Task: estimate the r²SCAN with HSE06 band edges result for Eu$_{Cd}$ in CdAg$_{2}$O$_{4}$ in I4$_{1}$/a (remark: further charges may be stable).
Answer: no. of unpaired electrons for defect charge +1 6

Q: What does HSE give for a Sn$_{Ga}$-O$_{i}$ pair in beta-Ga$_{2}$O$_{3}$?
A: The metastable (0/-1) defect level above the top of the valence band is 2.46 eV and the metastable (0/-1) defect level below the bottom of the conduction band is 1.73 eV.

Q: What does r²SCAN with HSE06 band edges give for Cl$_{O}$ in NbInO$_{4}$ in C2/m (site multiplicity 4, Wyckoff letter i, coordinates 0.13, 0, 0.99) (remark: further charges may be stable)?
A: The no. of unpaired electrons for defect charge +1 is 0.00 and the no. of unpaired electrons for defect charge 0 is 1.

Q: What does HSE give for V$_{F}$ in SnZrF$_{6}$ in P2/c (Wyckoff site 4g, x = 0.11, y = 0.2, z = 0.03) (remark: further charges may be stable)?
A: The (+1/-1) defect level above the top of the valence band is 4.04 eV and the (+1/-1) defect level below the bottom of the conduction band is 0.99 eV.